First-principles data

Within PET-MAD-S 1.6 (machine-learned potential), Au3Bi [Pmmn] (remark: doubtful: it relaxed to a cell whose proportions differ from the given one's by over 8%) is found to have a heat of formation of 0.04 eV/atom.